Simulation summary

Task: estimate the MACE-MPA-0 (machine-learned potential) result for scandium bismuth ruthenium oxide (ScBiRu2O6) (R3).
Answer: bulk modulus 172 GPa